Within GGA-PBEsol, ScGa2AlN4 in P2/m is found to have an E_f of -0.90 eV per atom.

Within MACE-MPA-0+D3(BJ) (machine-learned potential), BrOSr in C2/m is found to have an E_f of -2.31 eV per atom.

Al₂KLiSi₂ in P4mm was studied in SevenNet-0 (machine-learned potential), where its E_f equals -0.14 eV per atom.

Within r²SCAN+D4, AgCsO₂ in C2/c is found to have an E_f of -0.77 eV per atom.

Within GGA-PBEsol, Sn2GePb5 in P3m1 is found to have an E_f of 0.29 eV per atom.

Within r²SCAN-L, Ga₅N₄P in Imm2 (remark: doubtful: it includes the strain energy of another functional's geometry) is found to have an E_f of -0.46 eV per atom.

Within r²SCAN+D3(BJ)+SOC, F₆KPt in R3̄ is found to have an E_f of -1.97 eV per atom.

Ag₂PSe₄ in I4̄2m was studied in DFT-LDA (remark: doubtful: it includes the strain energy of another functional's geometry), where its E_f equals 0.15 eV per atom.

CCa₂CuIr in P4/mmm was studied in SOGGA, where its E_f equals -0.04 eV per atom.

Within HSE06 hybrid DFT, CaMoO₆Sr₂ in C2/m is found to have an E_f of -2.70 eV per atom.

BaCaO₆Pd₂ in Amm2 was studied in HSE06 hybrid DFT, where its E_f equals -1.34 eV per atom.

Cu₄HfZr in F4̄3m was studied in vdW-DF, where its E_f equals -0.05 eV per atom.

Al₂GaN₄Sc in Pmm2 was studied in GAM, where its E_f equals -0.56 eV per atom.

Within PET-OMat-S (machine-learned potential), Ge₄HfTa₂V₄Zr in I4mm is found to have an E_f of -0.52 eV per atom.

IrV₄ in C2/m was studied in r2SCAN meta-GGA, where its E_f equals -0.37 eV per atom.

TiMoCu in P4/nmm was studied in r2SCAN meta-GGA, where its E_f equals -0.17 eV per atom.

CaSeTe₃Zn₃ in R3m was studied in DFT-LDA, where its E_f equals -0.73 eV per atom.

Within DFT-LDA, Pb₄Se₃Te in Pmmm (remark: doubtful: it includes the strain energy of another functional's geometry) is found to have an E_f of -0.44 eV per atom.

Within GGA-PBEsol, CuRu₂W in Ama2 is found to have an E_f of 0.09 eV per atom.

Within MACE-MPA-0 (machine-learned potential), H₂HfSe in R3m is found to have an E_f of -0.81 eV per atom.

Ge₇Pb₂Si₃ in P3m1 was studied in GGA-PBEsol, where its E_f equals 0.19 eV per atom.

Within r²SCAN+SOC, AgMgSn in F4̄3m is found to have an E_f of -0.15 eV per atom.

Within vdW-DF2, HfTiSnS6 in R3 is found to have an E_f of -1.25 eV per atom.

Within r2SCAN meta-GGA, HfO₆PbSc₂ in R3 is found to have an E_f of -3.24 eV per atom.